Simulation summary

Calculations on Nb3Si in I-4 (r2SCAN structure) with r2SCAN + SOC + Boltzmann transport with a constant mean free path (remark: the same calculation in r2SCAN missed its lab check; a component's sign depends on the scattering that is assumed) yield an ordinary weak-field Hall coefficient at 295 K (negative if electron-like) (field along a) of -0.405 ×10⁻¹⁰ m³/C, an ordinary weak-field Hall coefficient at 295 K (negative if electron-like) (field along c) of -1.25 ×10⁻¹⁰ m³/C and an ordinary weak-field Hall coefficient at 295 K (negative if electron-like) (averaged over directions) of -0.686 ×10⁻¹⁰ m³/C.

Calculations on H_i–Al_Si in sinoite (Si2N2O) (charge 0, C1 symmetry, local vibrational mode: the highest of 2, mainly a stretch of N-H) with r2SCAN yield a share of the mode's kinetic energy (on the defect's H) of 0.94 and a share of the mode's kinetic energy (on an N 1.03 Å from the defect's H) of 0.06.